Simulation summary

Compound	System	Theory	Remark	Result
glassy InGaZnO4	O atom (neighbours Zn at 2.02 Å (which has 4 O), In at 2.15 Å (4 O), In at 2.27 Å (6 O), In at 2.32 Å (3 O); 4.35 Å from the defect) at an O vacancy holding one H (charge 0; as H on metal; the missing O was bonded to 3 In and 1 Zn; nearest metals Zn at 1.8 Å, In at 2.2 Å, In at 2.4 Å, In at 2.4 Å and Ga at 3.7 Å)	DFT-r2SCAN	a learned potential made the glass; it may ionize in a larger cell; this form is never the stable one in HSE06	s contribution to the local spin moment in the PAW sphere 0.009 electrons; α minus β p-electron population in the atom's PAW sphere 0.042 electrons
amorphous Ga2O3	Ga atom (neighbours O at 1.88, 1.95 and 1.98 Å; nearest metal Ga at 3.16 Å; 1.7 Å from the defect) with the most spin in its sphere at an O vacancy holding one H (charge 0; as H on metal; the missing O was bonded to 3 Ga; nearest metals Ga at 1.7 Å, Ga at 2.5 Å, Ga at 2.7 Å, Ga at 3.2 Å and Ga at 3.7 Å)	HSE06 on r2SCAN geometries	a learned potential made the glass; this form is never the stable one in HSE06	s contribution to the local spin moment in the PAW sphere 0.252 electrons; α minus β p-electron population in the atom's PAW sphere 0.124 electrons; on-site d spin population (PAW sphere) 0.004 electrons
amorphous In-Ga-Zn-O (In:Ga:Zn = 2:1:2)	O atom (neighbours Ga at 1.84 Å (which has 4 O), In at 2.13 Å (4 O), In at 2.19 Å (6 O); 3.82 Å from the defect) at an O vacancy holding one H (charge 0; as H on metal; the missing O was bonded to 2 In and 1 Zn; nearest metals Zn at 1.8 Å, In at 2.2 Å, In at 2.3 Å, Zn at 2.9 Å and Ga at 3.5 Å)	HSE06 on r2SCAN geometries	a learned potential made the glass; it may ionize in a larger cell; this form is never the stable one in HSE06	s contribution to the local spin moment in the PAW sphere 0.011 electrons; α minus β p-electron population in the atom's PAW sphere 0.057 electrons
a-GaZnO (Ga:Zn = 1:1)	O atom (neighbours Ga at 1.82 Å (which has 4 O), Ga at 1.85 Å (3 O), Zn at 1.90 Å (4 O); 3.31 Å from the defect) at an O vacancy holding one H (charge 0; as H on metal; the missing O was bonded to 3 Ga; nearest metals Ga at 1.9 Å, Ga at 2.0 Å, Ga at 2.4 Å, Zn at 2.9 Å and Zn at 3.4 Å)	LAK on r2SCAN geometries	a learned potential made the glass; it may ionize in a larger cell; this form is never the stable one in HSE06	s contribution to the local spin moment in the PAW sphere 0.011 electrons; α minus β p-electron population in the atom's PAW sphere 0.036 electrons
a-GaZnO (Ga:Zn = 2:1)	O atom (neighbours Ga at 1.99 Å (which has 6 O), Ga at 2.01 Å (4 O), Zn at 2.08 Å (4 O), Ga at 2.17 Å (5 O); 2.62 Å from the defect) at an O vacancy (charge +1; the missing O was bonded to 2 Ga and 1 Zn; nearest metals Ga at 1.7 Å, Ga at 1.8 Å, Zn at 2.1 Å, Zn at 3.1 Å and Ga at 3.3 Å)	DFT-r2SCAN	a learned potential made the glass; this form is never the stable one in HSE06	s contribution to the local spin moment in the PAW sphere 0.010 electrons; α minus β p-electron population in the atom's PAW sphere 0.092 electrons
a-InGaO (In:Ga = 1:2)	H atom (neighbours In at 1.84 Å (which has 4 O), In at 2.05 Å (5 O), Ga at 2.19 Å (3 O); nearest O at 2.64 and 2.72 Å) at an O vacancy holding one H (charge 0; as H on metal; the missing O was bonded to 2 In and 2 Ga; nearest metals Ga at 1.8 Å, In at 2.0 Å, In at 2.3 Å, Ga at 2.5 Å and Ga at 3.7 Å)	LAK on r2SCAN geometries	a learned potential made the glass; it may ionize in a larger cell; this form is never the stable one in HSE06	s contribution to the local spin moment in the PAW sphere 0.016 electrons
a-GaZnO (Ga:Zn = 5:1)	H atom (neighbours Zn at 1.74 Å (which has 4 O), Ga at 2.03 Å (3 O); nearest O at 2.48 and 2.61 Å; H at 1.82 Å) with the most spin in its sphere at an O vacancy holding two H (charge +1; as two H on metals; the missing O was bonded to 2 Ga and 1 Zn; nearest metals Ga at 1.8 Å, Ga at 2.2 Å, Zn at 2.3 Å, Ga at 2.9 Å and Ga at 3.2 Å)	DFT-r2SCAN	a learned potential made the glass; the structure isn't a minimum in HSE06; this form is never the stable one in HSE06	s contribution to the local spin moment in the PAW sphere 0.246 electrons
amorphous Ga-Zn oxide (Ga:Zn = 1:5)	O atom (neighbours Ga at 1.89 Å (which has 3 O), Zn at 2.01 Å (4 O), Zn at 2.03 Å (4 O), Zn at 2.03 Å (4 O); 3.18 Å from the defect) at an O vacancy holding one H (charge 0; as H on metal; the missing O was bonded to 2 Ga and 1 Zn; nearest metals Ga at 1.8 Å, Ga at 1.8 Å, Zn at 1.9 Å, Zn at 3.3 Å and Zn at 3.4 Å)	DFT-r2SCAN	a learned potential made the glass; it may ionize in a larger cell; this form is never the stable one in HSE06	s contribution to the local spin moment in the PAW sphere 0.005 electrons; α minus β p-electron population in the atom's PAW sphere 0.050 electrons
amorphous In-Ga-Zn-O (In:Ga:Zn = 5:1:6)	O atom (neighbours Zn at 1.90 Å (which has 3 O), Zn at 2.00 Å (4 O), In at 2.05 Å (4 O); 2.77 Å from the defect) at an O vacancy with one H 2.7 Å away (charge 0; as H on metal; the missing O was bonded to 1 In and 3 Zn; the metals nearest to the vacant site are Zn at 1.9 Å, Zn at 2.0 Å, In at 2.2 Å, Zn at 2.2 Å and Zn at 3.1 Å)	LAK on r2SCAN geometries	a learned potential made the glass; it may ionize in a larger cell; this form is never the stable one in HSE06	s contribution to the local spin moment in the PAW sphere 0.006 electrons; α minus β p-electron population in the atom's PAW sphere 0.022 electrons
amorphous In-Ga-Zn-O (In:Ga:Zn = 4:2:3)	In atom (neighbours O at 2.09, 2.10 and 2.13 Å; nearest metal Ga at 3.29 Å; 1.86 Å from the defect) with the most spin in its sphere at an O vacancy holding one H (charge 0; as H on metal; the missing O was bonded to 3 In and 1 Zn; nearest metals In at 1.9 Å, In at 2.4 Å, Zn at 2.5 Å, In at 2.6 Å and Zn at 3.6 Å)	HSE06 on r2SCAN geometries	a learned potential made the glass; it may ionize in a larger cell; this form is never the stable one in HSE06	s contribution to the local spin moment in the PAW sphere 0.238 electrons; α minus β p-electron population in the atom's PAW sphere 0.091 electrons; on-site d spin population (PAW sphere) -0.001 electrons
amorphous In-Zn oxide (In:Zn = 5:1)	In atom (neighbours O at 2.04, 2.04 and 2.15 Å; nearest metal Zn at 3.13 Å; 2.71 Å from the defect) with the most spin in its sphere at an O vacancy holding one H (charge 0; as H on metal; the missing O was bonded to 4 In; nearest metals In at 1.8 Å, In at 2.4 Å, In at 2.7 Å, In at 2.7 Å and Zn at 3.4 Å)	DFT-r2SCAN	a learned potential made the glass; it may ionize in a larger cell; this form is never the stable one in HSE06	s contribution to the local spin moment in the PAW sphere 0.108 electrons; α minus β p-electron population in the atom's PAW sphere 0.090 electrons; on-site d spin population (PAW sphere) 0.002 electrons
amorphous In-Ga-Zn-O (In:Ga:Zn = 1:3:6)	O atom (neighbours Ga at 1.84 Å (which has 4 O), Ga at 1.88 Å (3 O), Zn at 1.97 Å (4 O); 3.0 Å from the defect) at an O vacancy holding one H (charge 0; as H on metal; the missing O was bonded to 1 Ga and 3 Zn; nearest metals Zn at 1.6 Å, Ga at 1.8 Å, Zn at 2.2 Å, Zn at 2.7 Å and Zn at 3.5 Å)	DFT-r2SCAN	a learned potential made the glass; this form is never the stable one in HSE06	s contribution to the local spin moment in the PAW sphere 0.004 electrons; α minus β p-electron population in the atom's PAW sphere 0.037 electrons
amorphous In-Ga-Zn-O (In:Ga:Zn = 2:3:1)	In atom (neighbours O at 2.03, 2.07, 2.09, 2.16 and 2.49 Å; nearest metal Zn at 3.09 Å; 4.51 Å from the defect) at an O vacancy holding one H (charge 0; as H on metal; the missing O was bonded to 2 In and 2 Ga; nearest metals Ga at 2.0 Å, In at 2.1 Å, Ga at 2.2 Å, In at 2.2 Å and Zn at 3.4 Å)	DFT-r2SCAN	a learned potential made the glass; it may ionize in a larger cell; this form is never the stable one in HSE06	s contribution to the local spin moment in the PAW sphere 0.010 electrons; α minus β p-electron population in the atom's PAW sphere 0.004 electrons; on-site d spin population (PAW sphere) 0.000 electrons
a-InZnO (In:Zn = 2:1)	H atom (neighbours Zn at 1.61 Å (which has 3 O), Zn at 1.66 Å (3 O); nearest O at 2.54 and 2.55 Å) at an O vacancy holding one H (charge 0; as H on metal; the missing O was bonded to 2 In and 2 Zn; nearest metals Zn at 1.8 Å, Zn at 2.1 Å, In at 2.5 Å, In at 2.8 Å and In at 3.1 Å)	DFT-r2SCAN	a learned potential made the glass; it may ionize in a larger cell; this form is never the stable one in HSE06	s contribution to the local spin moment in the PAW sphere 0.009 electrons
amorphous In-Zn oxide (In:Zn = 1:5)	In atom (neighbours O at 2.18, 2.18, 2.19, 2.19, 2.21 and 2.27 Å; nearest metal Zn at 3.11 Å; 6.16 Å from the defect) at an O vacancy holding one H (charge 0; as H on metal; the missing O was bonded to 1 In and 3 Zn; nearest metals Zn at 1.9 Å, Zn at 2.2 Å, Zn at 2.2 Å, In at 2.7 Å and Zn at 3.1 Å)	DFT-r2SCAN	a learned potential made the glass; it may ionize in a larger cell; this form is never the stable one in HSE06	s contribution to the local spin moment in the PAW sphere 0.002 electrons; α minus β p-electron population in the atom's PAW sphere 0.001 electrons; on-site d spin population (PAW sphere) 0.001 electrons
amorphous In-Ga-Zn oxide (In:Ga:Zn = 3:2:1)	O atom (neighbours Zn at 1.96 Å (which has 3 O), In at 2.12 Å (5 O), In at 2.25 Å (5 O), In at 2.26 Å (6 O); 2.36 Å from the defect) at an O vacancy holding one H (charge 0; as H on metal; the missing O was bonded to 1 In, 1 Ga and 2 Zn; nearest metals Zn at 1.9 Å, Ga at 1.9 Å, Zn at 2.4 Å, In at 2.4 Å and Ga at 2.6 Å)	DFT-r2SCAN	a learned potential made the glass; this form is never the stable one in HSE06	s contribution to the local spin moment in the PAW sphere 0.004 electrons; α minus β p-electron population in the atom's PAW sphere 0.053 electrons
amorphous In-Zn oxide (In:Zn = 1:3)	H atom (neighbours Zn at 1.62 Å (which has 3 O), In at 1.97 Å (6 O); nearest O at 2.52 and 2.67 Å) at an O vacancy holding one H (charge 0; as H on metal; the missing O was bonded to 2 In and 2 Zn; nearest metals In at 2.0 Å, Zn at 2.1 Å, Zn at 2.3 Å, In at 2.6 Å and Zn at 2.7 Å)	LAK on r2SCAN geometries	a learned potential made the glass; it may ionize in a larger cell; this form is never the stable one in HSE06	s contribution to the local spin moment in the PAW sphere 0.003 electrons
amorphous In-Ga-Zn-O (In:Ga:Zn = 3:1:2)	Ga atom (neighbours O at 1.85, 1.86, 1.87 and 1.87 Å; nearest metal In at 3.03 Å; 4.89 Å from the defect) at an O vacancy holding one H (charge 0; as H on metal; the missing O was bonded to 2 In and 1 Ga; nearest metals Ga at 1.8 Å, In at 2.4 Å, In at 2.5 Å, Ga at 3.1 Å and Zn at 3.2 Å)	HSE06 on r2SCAN geometries	a learned potential made the glass; it may ionize in a larger cell; this form is never the stable one in HSE06	s contribution to the local spin moment in the PAW sphere 0.005 electrons; α minus β p-electron population in the atom's PAW sphere 0.004 electrons; on-site d spin population (PAW sphere) 0.001 electrons
a-InGaO (In:Ga = 1:1)	O atom (neighbours Ga at 1.90 Å (which has 3 O), In at 2.16 Å (6 O), In at 2.20 Å (5 O); 4.43 Å from the defect) at an O vacancy holding one H (charge 0; as H on metal; the missing O was bonded to 1 In and 2 Ga; nearest metals Ga at 1.8 Å, In at 2.1 Å, Ga at 2.8 Å, In at 3.5 Å and Ga at 3.7 Å)	LAK on r2SCAN geometries	a learned potential made the glass; it may ionize in a larger cell; this form is never the stable one in HSE06	s contribution to the local spin moment in the PAW sphere 0.007 electrons; α minus β p-electron population in the atom's PAW sphere 0.063 electrons
amorphous In-Ga-Zn oxide (In:Ga:Zn = 1:4:1)	In atom (neighbours O at 2.01, 2.05, 2.07 and 2.08 Å; nearest metal Ga at 3.16 Å; 3.41 Å from the defect) at an O vacancy holding one H (charge 0; as H on metal; the missing O was bonded to 3 Ga; nearest metals Ga at 1.8 Å, Ga at 2.1 Å, Ga at 2.3 Å, Zn at 2.8 Å and Ga at 3.1 Å)	LAK on r2SCAN geometries	a learned potential made the glass; this form is never the stable one in HSE06	s contribution to the local spin moment in the PAW sphere 0.004 electrons; α minus β p-electron population in the atom's PAW sphere 0.001 electrons; on-site d spin population (PAW sphere) 0.000 electrons
amorphous In-Ga-Zn-O (In:Ga:Zn = 2:1:3)	H atom (neighbours Ga at 1.55 Å (which has 3 O), Zn at 1.98 Å (4 O); nearest O at 2.41 and 2.62 Å) at an O vacancy with one H 2.1 Å away (charge 0; as H on metal; the missing O was bonded to 2 In, 1 Ga and 1 Zn; the metals nearest to the vacant site are In at 1.7 Å, In at 1.8 Å, Ga at 2.5 Å, Zn at 2.6 Å and Zn at 3.2 Å)	HSE06 on r2SCAN geometries	a learned potential made the glass; this form is never the stable one in HSE06	s contribution to the local spin moment in the PAW sphere 0.009 electrons
amorphous In-Ga-Zn-O (In:Ga:Zn = 1:1:2)	O atom (neighbours Zn at 1.98 Å (which has 5 O), Zn at 2.03 Å (3 O), Ga at 2.05 Å (5 O), In at 2.09 Å (4 O); 2.38 Å from the defect) at an O vacancy with one H 4.7 Å away (charge 0; as H on metal; the missing O was bonded to 1 In and 2 Zn; the metals nearest to the vacant site are In at 1.6 Å, Zn at 2.2 Å, Zn at 2.4 Å, Zn at 3.1 Å and Ga at 3.4 Å)	LAK on r2SCAN geometries	a learned potential made the glass; it may ionize in a larger cell; this form is never the stable one in HSE06	s contribution to the local spin moment in the PAW sphere 0.005 electrons; α minus β p-electron population in the atom's PAW sphere 0.081 electrons
amorphous In-Ga-Zn oxide (In:Ga:Zn = 3:1:1)	O atom (neighbours Ga at 1.84 Å (which has 3 O), In at 2.10 Å (6 O), In at 2.17 Å (5 O); 3.07 Å from the defect) at an O vacancy with one H 2.9 Å away (charge 0; as H on metal; the missing O was bonded to 2 In, 1 Ga and 1 Zn; the metals nearest to the vacant site are Ga at 1.6 Å, In at 2.2 Å, In at 2.3 Å, Zn at 2.4 Å and Ga at 3.2 Å)	DFT-r2SCAN	a learned potential made the glass; the structure isn't a minimum in HSE06; it may ionize in a larger cell; this form is never the stable one in HSE06	s contribution to the local spin moment in the PAW sphere 0.005 electrons; α minus β p-electron population in the atom's PAW sphere 0.048 electrons
a-GaZnO (Ga:Zn = 1:2)	O atom (neighbours Zn at 1.92 Å (which has 4 O), Zn at 1.97 Å (3 O), Zn at 1.99 Å (4 O), Zn at 2.01 Å (4 O); 3.24 Å from the defect) at an O vacancy holding one H (charge 0; as H on metal; the missing O was bonded to 1 Ga and 3 Zn; nearest metals Ga at 1.7 Å, Zn at 2.0 Å, Zn at 2.8 Å, Zn at 3.1 Å and Ga at 3.5 Å)	HSE06 on r2SCAN geometries	a learned potential made the glass; the structure isn't a minimum in HSE06; it may ionize in a larger cell; this form is never the stable one in HSE06	s contribution to the local spin moment in the PAW sphere 0.008 electrons; α minus β p-electron population in the atom's PAW sphere 0.022 electrons